Computed values

CsCl-type LiHg [Pm-3m] / PBEsol + Boltzmann transport with electron-phonon scattering (remark: the same calculation in r2SCAN missed its lab check) / ρ_ph(295 K): 8.86 uOhm cm / carrier mean free path of the electrons at 295 K, as the ρλ product over the electron-phonon resistivity: 10.1 nm
L12 Pd3Ti / PBEsol + Boltzmann transport with electron-phonon scattering (remark: the same calculation in r2SCAN missed its lab check) / ρ_ph(295 K): 11.5 uOhm cm / carrier mean free path of the electrons at 295 K, as the ρλ product over the electron-phonon resistivity: 28.1 nm